* Au3NbS3Se in R3m: DFT (r2SCAN) mean electron mass 0.24 m_e
* CCl3F3Si in C2/m, at 2 GPa: rVV10 mean electron mass 1.86 m_e
* AgCrP2S6 (silver chromium thiophosphate) in P2/c: rev-vdW-DF2 (remark: not the ground state) mean electron mass 1.49 m_e
* MgTiCl6 in P3: DFT (PBEsol) mean electron mass 3.14 m_e
* C6F8O4 in P-1, under uniaxial strain of +3% in the [100] direction: PBEsol+D3(BJ) (remark: doubtful) mean electron mass 6.51 m_e
* AgSc2AlO5 in P3m1: AK13 mean electron mass 0.92 m_e
* C20H13Br2As in P-1: rVV10 (remark: doubtful) mean electron mass 3.11 m_e
* Cs2KCoC6N6 in Fm-3m: WC (remark: doubtful) mean electron mass 5.63 m_e
* C6H11NSe5 in P1, 6 GPa: r²SCAN+D3(BJ) mean electron mass 1.01 m_e
* Rb3AlF6 in I4/mmm: DFT-LDA mean electron mass 0.51 m_e
* Bi2Te3 (dibismuth tritelluride) in P2_1/m: optB88-vdW mean electron mass 0.12 m_e; vs experiment: Bi2Te3 (tetradymite, R-3m): electron mass 0.58 m_e (density-of-states)
* Cd5ZnS3Se3 in P3m1, biaxially strained by -0.75% in the (10-10) plane: DFT (r2SCAN) mean electron mass 0.13 m_e
* C4Se6 in P2_1/c: r²SCAN+D3(BJ) (remark: doubtful: it relaxed to a cell whose proportions differ from the given one's by over 8%) mean electron mass 1.31 m_e
* SbInO3 in Cm: LDA (VWN) mean electron mass 0.43 m_e
* ordered In0.5Ga0.5S0.5Se0.5 in Pmn2_1: DFT (r2SCAN) mean electron mass 0.42 m_e
* CaAg2S2 in P-3m1: WC+SOC mean electron mass 0.14 m_e